rhombohedral KNbO3 (space group R3m), +2% biaxial strain in the (11-20) plane, other dimensions held by DFT (PBEsol) → static k value 28.2; vs measured: unstrained KNbO3 (perovskite, Amm2): static permittivity 700 (298 K)
sodium yttrium oxide (space group P6_3/mmc, No. 194), +1% uniaxial strain along [11-20] by r2SCAN meta-GGA → static k value 14.3
ScC3O6H3 (space group R3m, No. 160), on the lattice of YC3O6H3 by r2SCAN meta-GGA → static k value 13.9
CdSiAsP (space group I212121) by DFT (PBEsol) (remark: doubtful) → static k value 14.6